{"compound": "InGaZnO₄ (amorphous)", "system": "O atom (bonded to 2 Ga and 1 Zn at 1.86 to 2.01 Å), melt-quench model no. 8, without defects", "method": "LAK on r2SCAN geometries", "remark": "such values missed their lab check; a learned potential made the glass", "quadrupole coupling C_Q of ¹⁷O [MHz]": 3.73}